DFT results

[r²SCAN] BaAl4 (space group I4/mmm): solar absorptance α_s (flat surface) = 40 %, −ε_1/ε_2 at 300 nm = 1.05, spectral reflectance at 300 nm = 68 %, visible light transmission (VLT) at 10 nm film thickness = 13 %, variation of reflectance R with polarisation at 300 nm = 5 points, ω_p,mid/ω_p,max (principal values) = 1
[HSE] Li2CuTaS4 (space group P-42m): theoretical smallest valence-to-conduction band separation at the same k-point = 3.67 eV
[HSE] BaCu2O2 (space group I41/amd): theoretical smallest valence-to-conduction band separation at the same k-point = 2.58 eV
[r²SCAN] LiCe2HO3 (space group Immm): theoretical smallest valence-to-conduction band separation at the same k-point = 0.62 eV
[r2SCAN, of the electrons alone, at long wavelengths] ZrCl4 (space group Cmmm): optical birefringence = 0.232, n = 1.852
[GGA-PBEsol] fluorite-type VH2: calculated density = 4.87 g/cc, density of states at the Fermi level = 0.43 per eV per atom; vs expt.: density = 4.55 g/cm³
[r²SCAN] LaOs2Ge2 (space group I4/mmm): V/N = 18.9 Å³ per atom
[r2SCAN+rVV10] Ca2CuZn2P3 (space group P63/mmc): calculated density = 4.12 g/cc, cohesive energy = 3.73 eV atom⁻¹